Calculated properties

* Sc4Zr in C2/m, Ti substituting for Sc, 1 in 24: TASK DOS within ~0.4 eV of E_F 1.296 states/eV per atom
* 4Hb-TaSe2 in P63/mmc, Na substituting for Ta (site 2 of 2), 25% Na: r2SCAN+rVV10 DOS within ~0.4 eV of E_F 0.562 states/eV per atom